low-density a-InGaZnO4 model with ρ = 4.75 g·cm⁻³, O atom (bonded to 1 In, 2 Ga and 1 Zn; to 2 Ga and 1 Zn without the defect; 3.69 Å from the defect) at an O vacancy holding one H (charge -1; as H on metal; the missing O was bonded to 1 Ga and 3 Zn; nearest metals Ga at 1.7 Å, Zn at 1.8 Å, Zn at 2.1 Å, Ga at 3.7 Å and In at 3.7 Å) by LAK on r²SCAN geometries (remark: such values missed their lab check; a learned potential made the glass; it may ionize in a larger cell; metals trap two of the electrons, and in HSE06 such forms are almost never as stable as charge +1) → ¹⁷O quadrupole coupling C_Q (eQV_zz/h) -3.26 MHz